Calculated properties

formula & space group & system & method & result & expt. \\
\hline
tetragonal Be$_{2}$SiO$_{4}$ & I$\bar{4}$ & - & r²SCAN & ΔH$_{f}$ -2.90 eV per atom & Be2SiO4 (R-3): formation enthalpy = -3.134 eV/atom (298 K) \\
tetragonal Mg-Hg compound MgHg$_{2}$ (110) & I4/mmm & - & PBEsol & surface energy γ 0.40 J/m² & - \\
Ba3Pd2S & Cmmm & - & PBEsol & elastic shear modulus 18 GPa; tensile modulus 46 GPa & - \\
monoclinic Ga$_{3}$N$_{2}$O$_{2}$F$_{11}$ & C2/m & - & the Bethe-Salpeter equation for an X-ray absorption spectrum (on r2SCAN's bands) & Bethe–Salpeter N 1s photoabsorption cross section at the lowest-energy peak 16.09 Mb & - \\
trigonal La$_{4}$O$_{5}$Te & P$\bar{3}$m1 & - & r²SCAN & elastic shear modulus 42.1 GPa; tensile modulus 111 GPa & - \\
TaFeAs & F-43m & - & r2SCAN with the gap of HSE06, with independent particles & thin-film extinction coefficient (k) at λ = 365 nm 2.65; film RI at 365 nm 6.08 & - \\
La4Sn5Ge2 & P2/m & - & r²SCAN & ΔH$_{f}$ -0.79 eV per atom & - \\
rhombohedral ordered Mg$_{0.75}$Zn$_{0.25}$O$_{2}$ & R$\bar{3}$ & - & r²SCAN & volume 9.5 Å3/atom & - \\
orthorhombic chromium iron boride CrFeB$_{4}$ & Pmmn & - & r²SCAN & net magnetic moment μ 0.00 μ_B/atom & - \\
RhGa3 & Cmcm & (111) surface & r²SCAN & work function 4.30 eV & - \\
rhombohedral TiTa$_{3}$CoOs$_{3}$Sb$_{4}$ (11$\bar{2}$0) & R3m & no spin & r²SCAN & surface energy γ 2.33 J/m² & - \\
hexagonal tantalum zinc carbide Ta$_{2}$ZnC & P6$_{3}$/mmc & - & PBEsol & volume 14.0 Å3/atom & - \\
orthorhombic sodium lutetium fluoride NaLuF$_{4}$ & Pnma & - & r²SCAN & elastic shear modulus 43 GPa; tensile modulus 111 GPa & - \\
tetragonal MgBe$_{3}$SiN$_{4}$ & P4$_{2}$/m & - & r2SCAN with the gap of HSE06, with independent particles & max. principal optical refractive index extrapolated to zero photon energy 2.08; oscillator energy in the single-oscillator model of refractive index dispersion 10.3 eV & - \\
orthorhombic Ti-Nb-Ru compound TiNbRu$_{2}$ & Cmmm & - & r²SCAN & ΔH$_{f}$ -0.53 eV per atom & - \\
rhombohedral Zr$_{5}$C$_{4}$N & R$\bar{3}$m & - & isotropic Eliashberg theory in r2SCAN & T$_{c}$ (isotropic Migdal–Eliashberg) 0.4 K & - \\